r²SCAN+U predicts that Ac2 Fe1 In1 O6 (No. 12) has a mean Bader basin volume (Fe) of 7.4 Å³, a mean Bader basin volume (In) of 10.8 Å³, a mean Bader basin volume (Ac) of 20.8 Å³ and a mean Bader basin volume (O) of 12.9 Å³.